strained cells' levels (r2SCAN, without spin-orbit coupling) gives SnAs2 (tin arsenide) (No. 55) (temperature: 300, bands: hse06, carriers: electrons, doping: 19) a conduction-band deformation potential of 2.6 eV.
strained cells' levels (r2SCAN, without spin-orbit coupling) gives SrPt2As2 (strontium platinum arsenide) (No. 60) (temperature: 600, bands: hse06, carriers: electrons, doping: 19) a conduction-band deformation potential of 1.5 eV.
strained cells' levels (r2SCAN, without spin-orbit coupling) predicts that Sc2SeS2 (No. 71) has a conduction-band deformation potential of 3.2 eV.
strained cells' levels (r2SCAN, without spin-orbit coupling) gives HgCdAs2P2 (P41) (temperature: 600, bands: hse06, carriers: electrons, doping: 19) a conduction-band deformation potential of 4.6 eV.
strained cells' levels (r2SCAN, without spin-orbit coupling) gives K2AuP (Cmcm) (temperature: 600, bands: hse06, carriers: electrons, doping: 19) a conduction-band deformation potential of 1.7 eV.
strained cells' levels (r2SCAN, without spin-orbit coupling) gives ordered NaIn0.5Al0.5Sn2 (No. 4) (temperature: 900, bands: hse06, carriers: electrons, doping: 19) a conduction-band deformation potential of 0.8 eV.
strained cells' levels (r2SCAN, without spin-orbit coupling) gives scheelite-type lutetium vanadate (No. 88) a conduction-band deformation potential of 1.1 eV.
strained cells' levels (r2SCAN, without spin-orbit coupling) gives CsAlSb4 (Pnma) (temperature: 600, bands: hse06, carriers: electrons, doping: 19) a conduction-band deformation potential of 3.8 eV.
strained cells' levels (r2SCAN, without spin-orbit coupling) gives K2AuBi (Cmcm) (temperature: 600, bands: hse06, carriers: electrons, doping: 19) a conduction-band deformation potential of 1.0 eV.
strained cells' levels (r2SCAN, without spin-orbit coupling) gives Bi2Nb3Te5 (I-43m) (temperature: 600, bands: hse06, carriers: electrons, doping: 19) a conduction-band deformation potential of 0.8 eV.
strained cells' levels (r2SCAN, without spin-orbit coupling) predicts that AuAsTe (No. 15) (temperature: 600, bands: hse06, carriers: electrons, doping: 19) has a conduction-band deformation potential of 2.1 eV.
strained cells' levels (r2SCAN, without spin-orbit coupling) predicts that TlCuO (P21/m) has a conduction-band deformation potential of 1.1 eV.
strained cells' levels (r2SCAN, without spin-orbit coupling) predicts that CuCdAlTe3 (copper cadmium aluminum telluride) (No. 8) has a conduction-band deformation potential of 5.4 eV.
strained cells' levels (r2SCAN, without spin-orbit coupling) predicts that PbGa4Ge3Sb4O24 (No. 25) (temperature: 300, bands: hse06, carriers: electrons, doping: 19) has a conduction-band deformation potential of 10.8 eV.
strained cells' levels (r2SCAN, without spin-orbit coupling) predicts that Cu2AuTaTe4 (copper gold tantalum telluride) (No. 111) (temperature: 600, bands: hse06, carriers: electrons, doping: 19) has a conduction-band deformation potential of 1.9 eV.
strained cells' levels (r2SCAN, without spin-orbit coupling) predicts that ordered In0.5Al0.5P (No. 122) (temperature: 300, bands: hse06, carriers: electrons, doping: 19) has a conduction-band deformation potential of 2.3 eV.
strained cells' levels (r2SCAN, without spin-orbit coupling) gives BiInSe (bismuth indium selenide) (No. 62) (temperature: 600, bands: hse06, carriers: electrons, doping: 19) a conduction-band deformation potential of 2.2 eV.
strained cells' levels (r2SCAN, without spin-orbit coupling) predicts that InAl2Sb3 (indium aluminum antimonide) (No. 9) has a conduction-band deformation potential of 4.7 eV.
strained cells' levels (r2SCAN, without spin-orbit coupling) predicts that Zn2AuGaTe4 (I-42m) (temperature: 900, bands: hse06, carriers: electrons, doping: 19) has a conduction-band deformation potential of 7.3 eV.
strained cells' levels (r2SCAN, without spin-orbit coupling) predicts that diantimony tritelluride (No. 62) (temperature: 600, bands: hse06, carriers: electrons, doping: 19) has a conduction-band deformation potential of 2.3 eV.
strained cells' levels (r2SCAN, without spin-orbit coupling) predicts that In16O17 (indium oxide) (No. 38) has a conduction-band deformation potential of 4.0 eV.
strained cells' levels (r2SCAN, without spin-orbit coupling) predicts that Ba4Bi2O (barium bismuth oxide) (No. 107) has a conduction-band deformation potential of 2.7 eV.
strained cells' levels (r2SCAN, without spin-orbit coupling) gives FeOCl-type titanium nitride bromide (temperature: 300, bands: hse06, carriers: electrons, doping: 19) a conduction-band deformation potential of 2.2 eV.
strained cells' levels (r2SCAN, without spin-orbit coupling) gives ordered Cs0.5Na0.5SnSb (No. 160) a conduction-band deformation potential of 1.5 eV.
strained cells' levels (r2SCAN, without spin-orbit coupling) predicts that ZnInGaSnO6 (No. 146) (temperature: 300, bands: hse06, carriers: electrons, doping: 19) has a conduction-band deformation potential of 7.7 eV.
strained cells' levels (r2SCAN, without spin-orbit coupling) predicts that PdBr2 (P21/c) has a conduction-band deformation potential of 0.5 eV.
strained cells' levels (r2SCAN, without spin-orbit coupling) predicts that silicon sesquitelluride (No. 5) (temperature: 600, bands: hse06, carriers: electrons, doping: 19) has a conduction-band deformation potential of 1.2 eV.
strained cells' levels (r2SCAN, without spin-orbit coupling) gives Cd2Te3O8 (No. 5) a conduction-band deformation potential of 1.1 eV.
strained cells' levels (r2SCAN, without spin-orbit coupling) predicts that AcAs (actinium arsenide) (No. 225) (temperature: 900, bands: hse06, carriers: electrons, doping: 19) has a conduction-band deformation potential of 4.6 eV.
strained cells' levels (r2SCAN, without spin-orbit coupling) predicts that MgSnSb2 (magnesium tin antimonide) (No. 122) (temperature: 600, bands: hse06, carriers: electrons, doping: 19) has a conduction-band deformation potential of 2.7 eV.
strained cells' levels (r2SCAN, without spin-orbit coupling) gives Ra2CaWO6 (Fm-3m) (temperature: 900, bands: hse06, carriers: electrons, doping: 19) a conduction-band deformation potential of 1.2 eV.
strained cells' levels (r2SCAN, without spin-orbit coupling) predicts that ordered RbNaSnSbBr0.5Cl0.5 (No. 160) (temperature: 600, bands: hse06, carriers: electrons, doping: 19) has a conduction-band deformation potential of 3.5 eV.